Simulation summary

Crystal, Space group, Case, Theory, Remark, Hole effective mass (harmonic mean over directions) [m_0]
CBr₄N₂S₃, Pna2₁, -, r2SCAN+D4, doubtful, 3.150
aluminum tetraoxycarbide (Al₄CO₄), Cmc2₁, [001] axis strained uniaxially by +1%, LDA, doubtful, 5.845